Formula	Symmetry	System	Method	Remark	Result
niobium mononitride	No. 187	carbon interstitial migration, in its stable configuration C displaces N and occupies its site, in the direction of fastest diffusion, which lies in the (001) plane	PBEsol + harmonic transition-state theory on rescaled r2SCAN geometries and vibrations	not checked against measurements; most of the impurity would be trapped at vacancies, so a measured diffusivity would be lower	log10 diffusivity (m²/s, T = 100 °C) -31.5; log10 diffusivity (m²/s, T = 400 °C) -20.3; log10 diffusivity (m²/s, T = 800 °C) -15.1; apparent activation energy of the diffusion coefficient at 400 °C 1.87 eV; log10 of the diffusion pre-exponential factor D_0 (m²/s) at 400 °C -6.3
Ti₂AlN	No. 194	chlorine interstitial migration, along [001], the slowest diffusion direction	RPBE + harmonic transition-state theory on rescaled r2SCAN geometries and vibrations	not checked against measurements; one saddle of the network is mostly a move of host atoms, with an assumed prefactor; most of the impurity would be trapped at vacancies, so a measured diffusivity would be lower	log10 diffusivity (m²/s, T = 100 °C) -67.8; log10 diffusivity (m²/s, T = 400 °C) -39.9; log10 diffusivity (m²/s, T = 800 °C) -27.0; apparent activation energy of the diffusion coefficient at 400 °C 4.62 eV; log10 of the diffusion pre-exponential factor D_0 (m²/s) at 400 °C -5.3
titanium disilicide	No. 63	helium interstitial migration, along [001], the fastest diffusion direction	RPBE + harmonic transition-state theory on rescaled r2SCAN geometries and vibrations	not checked against measurements; the barrier within one plane is at rougher settings; most of the impurity would be trapped at vacancies, so a measured diffusivity would be lower; reaching this path from the most stable site may cost more	log10 diffusivity (m²/s, T = 100 °C) -17.2; log10 diffusivity (m²/s, T = 400 °C) -12.3; log10 diffusivity (m²/s, T = 800 °C) -10.0; apparent activation energy of the diffusion coefficient at 400 °C 0.83 eV; log10 of the diffusion pre-exponential factor D_0 (m²/s) at 400 °C -6.1
tantalum mononitride	No. 187	phosphorus interstitial migration, ground state P_N with the N atom pushed out, slow axis [001]	r2SCAN + harmonic transition-state theory	not checked against measurements; the small cell strains the interstitial, raising its energy; the small cell strains the saddle, raising its energy; a lower path may have been missed; most of the impurity would be trapped at vacancies, so a measured diffusivity would be lower	log10 diffusivity (m²/s, T = 100 °C) -83.2; log10 diffusivity (m²/s, T = 400 °C) -48.8; log10 diffusivity (m²/s, T = 800 °C) -32.9; apparent activation energy of the diffusion coefficient at 400 °C 5.71 eV; log10 of the diffusion pre-exponential factor D_0 (m²/s) at 400 °C -6.1
AuAl2	Fm-3m	B migration by the interstitial mechanism, at rest B takes a site of Au and pushes that atom out	r2SCAN+rVV10 + harmonic transition-state theory on rescaled r2SCAN geometries and vibrations	not checked against measurements; the lowest interstitial has a host atom off its site, which may take a high barrier to reach; the barrier differs much at the rougher settings that chose the path; most of the impurity would be trapped at vacancies, so a measured diffusivity would be lower	log10 diffusivity (m²/s, T = 100 °C) -14.6; log10 diffusivity (m²/s, T = 400 °C) -10.9; log10 diffusivity (m²/s, T = 800 °C) -9.2; apparent activation energy of the diffusion coefficient at 400 °C 0.61 eV; log10 of the diffusion pre-exponential factor D_0 (m²/s) at 400 °C -6.3
tantalum disilicide	No. 180	nitrogen interstitial migration, along [001], the slowest diffusion direction	RPBE + harmonic transition-state theory on rescaled r2SCAN geometries and vibrations	not checked against measurements; a lower path may have been missed	log10 diffusivity (m²/s, T = 100 °C) -19.1; log10 diffusivity (m²/s, T = 400 °C) -13.2; log10 diffusivity (m²/s, T = 800 °C) -10.5; apparent activation energy of the diffusion coefficient at 400 °C 0.98 eV; log10 of the diffusion pre-exponential factor D_0 (m²/s) at 400 °C -5.9
additional C atom in a-Ta₂N	-	neglecting quantum-mechanical tunneling, mean for the set of cells	PBEsol + harmonic transition-state theory on rescaled r2SCAN geometries and vibrations	not checked against measurements; a most stable site has a host atom moved to another place, and a lower one may have been missed; an unconverged hop may be higher; for H in metallic glasses such barriers are mostly above the measured ones; a learned potential made the glass; may be off by several orders of magnitude	log₁₀[D(25 °C)/(m²/s)] -51.4; log₁₀[D(100 °C)/(m²/s)] -42.4; log₁₀[D(400 °C)/(m²/s)] -26.4
Ta₄N₅	No. 87	carbon interstitial migration, kick-out path with C replacing lattice N, fastest axis [001]	r2SCAN + harmonic transition-state theory	not checked against measurements; most of the impurity would be trapped at vacancies, so a measured diffusivity would be lower	log10 diffusivity (m²/s, T = 100 °C) -46.8; log10 diffusivity (m²/s, T = 400 °C) -28.4; log10 diffusivity (m²/s, T = 800 °C) -19.9; apparent activation energy of the diffusion coefficient at 400 °C 3.06 eV; log10 of the diffusion pre-exponential factor D_0 (m²/s) at 400 °C -5.5
Ni2Si	Pnma	Ar migration by the interstitial mechanism, at rest Ar takes a site of Si and pushes that atom out, in the slowest direction, along [001]	PBEsol + harmonic transition-state theory on rescaled r2SCAN geometries and vibrations	not checked against measurements; the whole cell distorts with the interstitial, so it may depend much on the cell's size; the small cell strains the interstitial, raising its energy; the small cell strains the saddle, raising its energy; one hop wasn't confirmed by a DFT saddle, so a barrier may be higher; a lower path may have been missed; most of the impurity would be trapped at vacancies, so a measured diffusivity would be lower; reaching this path from the most stable site may cost more	log10 diffusivity (m²/s, T = 100 °C) -19.9; log10 diffusivity (m²/s, T = 400 °C) -14.1; log10 diffusivity (m²/s, T = 800 °C) -11.4; apparent activation energy of the diffusion coefficient at 400 °C 0.95 eV; log10 of the diffusion pre-exponential factor D_0 (m²/s) at 400 °C -6.9
zirconium mononitride	No. 225	sulfur interstitial migration, stable configuration: substitutional S on the N sublattice plus the ejected N atom	r2SCAN + harmonic transition-state theory	not checked against measurements; the lowest interstitial has a host atom off its site, which may take a high barrier to reach; in the undisturbed crystal it would dissolve less, bind to vacancies much more strongly and perhaps move faster; the small cell strains the interstitial, raising its energy; the small cell strains the saddle, raising its energy; a lower path may have been missed; most of the impurity would be trapped at vacancies, so a measured diffusivity would be lower	log10 diffusivity (m²/s, T = 100 °C) -53.6; log10 diffusivity (m²/s, T = 400 °C) -33.0; log10 diffusivity (m²/s, T = 800 °C) -23.5; apparent activation energy of the diffusion coefficient at 400 °C 3.42 eV; log10 of the diffusion pre-exponential factor D_0 (m²/s) at 400 °C -7.4
Ta2AlC	P63/mmc	B migration by the interstitial mechanism, at rest B takes a site of C and pushes that atom out, in the fastest direction, within the (001) plane	RPBE + harmonic transition-state theory on rescaled r2SCAN geometries and vibrations	not checked against measurements; the lowest interstitial has a host atom off its site, which may take a high barrier to reach; in the undisturbed crystal it would dissolve less, bind to vacancies more strongly and perhaps move faster; most of the impurity would be trapped at vacancies, so a measured diffusivity would be lower; reaching this path from the most stable site may cost more	log10 diffusivity (m²/s, T = 100 °C) -23.9; log10 diffusivity (m²/s, T = 400 °C) -16.2; log10 diffusivity (m²/s, T = 800 °C) -12.7; apparent activation energy of the diffusion coefficient at 400 °C 1.28 eV; log10 of the diffusion pre-exponential factor D_0 (m²/s) at 400 °C -6.7
titanium silicocarbide	No. 194	hydrogen interstitial migration, slowest axis [001], without tunneling correction	RPBE + harmonic transition-state theory on rescaled r2SCAN geometries and vibrations	not checked against measurements	log10 diffusivity (m²/s, T = 100 °C) -23.3; log10 diffusivity (m²/s, T = 400 °C) -15.4; log10 diffusivity (m²/s, T = 800 °C) -11.9; apparent activation energy of the diffusion coefficient at 400 °C 1.29 eV; log10 of the diffusion pre-exponential factor D_0 (m²/s) at 400 °C -5.7
an extra O atom in amorphous Pd80Si20	-	mean over cells, no tunneling	RPBE + harmonic transition-state theory on rescaled r2SCAN geometries and vibrations	not checked against measurements; for H in metallic glasses such barriers are mostly above the measured ones; a learned potential made the glass; may be off by several orders of magnitude	log₁₀[D(25 °C)/(m²/s)] -28.9; log₁₀[D(100 °C)/(m²/s)] -24.5; log₁₀[D(400 °C)/(m²/s)] -16.6
vanadium disilicide	No. 180	carbon interstitial migration, along [001], the slowest diffusion direction	RPBE + harmonic transition-state theory on rescaled r2SCAN geometries and vibrations	not checked against measurements; reaching this path from the most stable site may cost more	log10 diffusivity (m²/s, T = 100 °C) -21.2; log10 diffusivity (m²/s, T = 400 °C) -14.3; log10 diffusivity (m²/s, T = 800 °C) -11.1; apparent activation energy of the diffusion coefficient at 400 °C 1.15 eV; log10 of the diffusion pre-exponential factor D_0 (m²/s) at 400 °C -5.7
tungsten mononitride	No. 221	fluorine interstitial migration, stable configuration: substitutional F on the N sublattice plus the ejected N atom	PBEsol + harmonic transition-state theory on rescaled r2SCAN geometries and vibrations	not checked against measurements; the lowest interstitial has a host atom off its site, which may take a high barrier to reach; in the undisturbed crystal it would dissolve less, bind to vacancies much more strongly and perhaps move faster; a lower path may have been missed; most of the impurity would be trapped at vacancies, so a measured diffusivity would be lower; reaching this path from the most stable site may cost more	log10 diffusivity (m²/s, T = 100 °C) -66.0; log10 diffusivity (m²/s, T = 400 °C) -39.5; log10 diffusivity (m²/s, T = 800 °C) -27.3; log10 of the diffusion pre-exponential factor D_0 (m²/s) at 400 °C -6.6
HfC	Fm-3m	F migration by the interstitial mechanism, at rest F takes a site of C and pushes that atom out	r2SCAN+rVV10 + harmonic transition-state theory on rescaled r2SCAN geometries and vibrations	not checked against measurements; most of the impurity would be trapped at vacancies, so a measured diffusivity would be lower; reaching this path from the most stable site may cost more	log10 diffusivity (m²/s, T = 100 °C) -44.7; log10 diffusivity (m²/s, T = 400 °C) -28.2; log10 diffusivity (m²/s, T = 800 °C) -20.6; apparent activation energy of the diffusion coefficient at 400 °C 2.74 eV; log10 of the diffusion pre-exponential factor D_0 (m²/s) at 400 °C -7.7